PBEsol run on diffusion of Sc along the fcc Rh Σ5 (310)[001] symmetric tilt GB (remark: the same calculation in r2SCAN missed its lab check) finished: diffusion barrier of the Sc_RhV_Rh pair along [001] = 1.67 eV, diffusion barrier of the Sc_RhV_Rh pair along [1-30] = 1.74 eV